r²SCAN predicts that Zn substituting for Ga (site 2 of 2) in CaGa4O7 (C2/c) (1 in 8) has a cell parameter a of 13.15 angstrom, a b-axis length of 9.121 angstrom, a c of 5.652 angstrom, a ⟨d⟩ from the doped site to its 4 NNs of 1.907 angstrom and a ΔV_atom/V_atom of 0.859 %.
PBEsol gives LaYFe2CGe2 (Cm) a cell parameter a of 10.78 angstrom, a b-axis length of 4.012 angstrom, a c of 6.938 angstrom, a density of 7.084 g/cc, an average nearest-neighbor distance ⟨dNN⟩ of 2.179 angstrom and a β angle of the conventional unit cell of 129.1 degrees.
r²SCAN gives the (010) surface of CaAg3Ga3 (P21/m) (8.7 Å film) an average nearest-neighbor distance ⟨dNN⟩ of 2.681 angstrom, a slab thickness d between the centres of the outermost atoms of 7.057 angstrom and a minimum distance between any two atoms of 2.555 angstrom.
r²SCAN gives the (001) surface plane of intermetallic Rh2Sn (Pnma) (thickness t = 12.0 Å) an average nearest-neighbor distance ⟨dNN⟩ of 2.644 angstrom, a slab thickness d between the centres of the outermost atoms of 10.58 angstrom and a minimum distance between any two atoms of 2.516 angstrom.
PBEsol gives the (100) surface of La2Sc2Ge2N (I4/mmm) (10.9 Å film) a work function Φ of 3.1 eV.
HSE06 predicts that PbSe (lead selenide) (P6_3/mmc) has a theoretical E_gap of 0.2 eV. As measured, PbSe (phase not stated) has a band gap of 0.27 eV (bulk).
PBEsol predicts that intermetallic NbMoCoAl9 (P312) has a cell parameter a of 4.889 angstrom and a c of 8.682 angstrom.
PBEsol predicts that Cu at the vanadium position in Mg3V2O8 (magnesium vanadium oxide) (Cmce) (1 out of 4) has a substitution energy E_sub of 10.9 eV.